Simulation summary

NbAlO4 in No. 115
functional: revPBE
remark: doubtful: it includes the strain energy of another functional's geometry
E_f: -2.5 eV/atom

ordered In0.4Al0.6As in No. 5
functional: PBE+D3(BJ)
electron effective mass m*: 0.06 m_e

Ta2LiNaO6 in No. 155
functional: GGA-PBE
bulk modulus: 139 GPa

rhombohedral Sb in R-3m, -1% uniaxial strain along [11-20]
functional: GGA-PBE
E(ε) − E(0): 0.519 meV atom⁻¹
σ (uniaxial, tension positive): -0.563 GPa